When the Ta(Zr)–Ga(Zr) pair in baddeleyite (ZrO2) (charge +1, spin 1/2, about C1 symmetry, nucleus: O with 1 Ga at 2.15 Å and 2 Zr at 2.27 to 2.30 Å, with the most spin) is calculated with r2SCAN on HSE06 geometries (remark: a lower, rearranged state exists), the CQ(¹⁷O) is -12.8 MHz and the Voronoi atomic spin population ρ is 0.803 electrons. We ran DD-PBE0 on HSE06 geometries on the Ta(Hf)–Mg(Hf) pair in monoclinic HfO2 (P2_1/c, monoclinic) (charge -2, spin 1/2, about C1 symmetry, nucleus: O with 3 Hf at 2.11 to 2.26 Å and 1 Ta at 2.21 Å, 2.21 Å from the atom with the most spin) (remark: the sign means little, as η is near 1) and found that its CQ(¹⁷O) is 1.02 MHz. We ran r2SCAN on HSE06 geometries on the point defect Si(Al) in theta-Al2O3 (charge 0, spin 1/2, on the Al site with 4 O at a mean 1.77 Å, about C1 symmetry, nucleus: O with 1 Si at 1.69 Å and 2 Al at 1.88 to 1.92 Å, 1.69 Å from the atom with the most spin) (remark: this charge is never the stable one) and found that its CQ(¹⁷O) is 3.68 MHz and its Voronoi atomic spin population ρ is 0.075 electrons.